Computed values

Crystal  Space group  Theory  Formation energy [eV/atom]
Ba2Ca4HfO8  I4/mmm  DFT-HSE06  -2.9
Ti4AlGe  I422  DFT-HSE06  -0.4